{"compound": "orthorhombic K2Hg3Ge2S8", "space_group": "Aea2, No. 41", "method": "DFT-r2SCAN", "modulus of elasticity in shear [GPa]": 11, "Young's modulus of elasticity [GPa]": 28}
{"compound": "hexagonal Ca2PdGe3", "space_group": "P6/mmm, No. 191", "method": "DFT-r2SCAN", "modulus of elasticity in shear [GPa]": 42, "Young's modulus of elasticity [GPa]": 105}
{"compound": "orthorhombic Ta4NbRh", "space_group": "Cmmm, No. 65", "method": "DFT-r2SCAN", "modulus of elasticity in shear [GPa]": 90, "Young's modulus of elasticity [GPa]": 237}
{"compound": "YZr2Pd9", "space_group": "P4/mmm", "method": "DFT-r2SCAN", "modulus of elasticity in shear [GPa]": 81, "Young's modulus of elasticity [GPa]": 209}
{"compound": "Pd3Ag5", "space_group": "R-3m", "method": "DFT-r2SCAN", "modulus of elasticity in shear [GPa]": 42, "Young's modulus of elasticity [GPa]": 114}
{"compound": "triclinic HfZr3O8", "space_group": "P-1, No. 2", "method": "DFT-r2SCAN", "modulus of elasticity in shear [GPa]": 95, "Young's modulus of elasticity [GPa]": 244}
{"compound": "orthorhombic Sc5Pd4Si6", "space_group": "Immm, No. 71", "method": "DFT-r2SCAN", "modulus of elasticity in shear [GPa]": 75, "Young's modulus of elasticity [GPa]": 189}
{"compound": "cubic RhPtBeZn", "space_group": "F-43m, No. 216", "method": "DFT-r2SCAN", "modulus of elasticity in shear [GPa]": 86, "Young's modulus of elasticity [GPa]": 227}
{"compound": "ZrNiSb", "space_group": "Pnma", "method": "DFT-r2SCAN", "modulus of elasticity in shear [GPa]": 59, "Young's modulus of elasticity [GPa]": 156}
{"compound": "orthorhombic K3AuSn4", "space_group": "Pmmn, No. 59", "method": "DFT-r2SCAN", "modulus of elasticity in shear [GPa]": 8, "Young's modulus of elasticity [GPa]": 22}
{"compound": "monoclinic BaMn2Fe4O11", "space_group": "Cc, No. 9", "method": "r2SCAN+U", "modulus of elasticity in shear [GPa]": 84, "Young's modulus of elasticity [GPa]": 215}
{"compound": "orthorhombic CrRh5", "space_group": "Cmmm, No. 65", "method": "DFT-r2SCAN", "modulus of elasticity in shear [GPa]": 152, "Young's modulus of elasticity [GPa]": 376}
{"compound": "tetragonal Pd3Te", "space_group": "I-4, No. 82", "method": "DFT-r2SCAN", "modulus of elasticity in shear [GPa]": 12, "Young's modulus of elasticity [GPa]": 34}
{"compound": "rhombohedral HfTiN2", "space_group": "R-3m, No. 166", "method": "DFT-PBEsol", "modulus of elasticity in shear [GPa]": 179, "Young's modulus of elasticity [GPa]": 444}
{"compound": "pyrite-type RuS2", "space_group": "Pa-3", "method": "DFT-r2SCAN", "modulus of elasticity in shear [GPa]": 132, "Young's modulus of elasticity [GPa]": 319}
{"compound": "monoclinic Ac7Rh5", "space_group": "C2/m, No. 12", "method": "DFT-r2SCAN", "modulus of elasticity in shear [GPa]": 19, "Young's modulus of elasticity [GPa]": 51}